ωB97M-V/SMD//B3LYP-D4 gives the second transition state in the aqueous cleavage of the Ti-O bond of Ti(OH)3-OTi(OH)3 (a cluster model of TiO2) by F⁻ (3 further explicit waters, etchant at 1 mol/L, a path on which the metal first binds the new group; at this point: Ti-O breaks) a Ti-O Wiberg bond order (bond to the leaving group) of 0.08, an IAO charge on the central Ti atom of 1.54 e and an IAO partial charge of the leaving oxygen atom of -0.76 e.